According to r²SCAN, NiPSe3 (space group C2/m) (+1.2% biaxial strain in the (001) plane) (remark: not the ground state) has a total magnetic moment per atom of 0.40 μB per atom.
According to r2SCAN+SOC, orthorhombic MoIrGeSi (space group Cmmm, No. 65) has a density of states N(E) averaged over approximately E_F ± 0.2 eV of 0.518 states/eV per atom.
According to r²SCAN, monoclinic InGa2Al3As4Sb2 (space group Cm, No. 8) has a V/N of 25.8 A^3/atom.
At the r²SCAN level, trigonal Ga4P2AsSb (space group P3m1, No. 156) (remark: without LO-TO splitting) shows a top zone-centre optical mode of 367 cm⁻¹.
According to PET-OMat-S (machine-learned potential), tetragonal HfTiNbAu (space group P4mm, No. 99) has a lowest ω_opt(Γ) (< 0 if imaginary) of 94.22 cm⁻¹.
According to HSE06, rhombohedral In3Ga2As4Sb (space group R3m, No. 160) (at 3 GPa) has a computed E_g of 0.00 eV.
According to SCAN+rVV10, hexagonal ZrNiAl (space group P63/mmc, No. 194) has a density of states N(E) averaged over approximately E_F ± 0.2 eV of 0.493 states/eV per atom.
According to PBEsol, tetragonal MoRhPt2Al4 (space group P4mm, No. 99) has a heat of formation of -0.73 eV atom⁻¹.